Calculated properties

1. Cu solute at the Σ5(310)[001] STGB in bcc Ta, Ta-site substitution at the site of greatest compression, GB area per solute 1.04 nm²: r2SCAN (remark: this method missed its lab check) impurity segregation energy with respect to the substitutional position in bulk Ta (negative = attractive) -0.14 eV